## LaNi3Cu in Imma
DFT-r2SCAN results
3d-projected electron count per Cu site in the occupied bands: 9.7
occupied Cu 3d band center relative to the Fermi level: -3.10 eV

## Y2Bi2O7 in Fd-3m
DFT-r2SCAN results
total spin moment M_spin with spin–orbit coupling (SOC): 1.04 μB per formula unit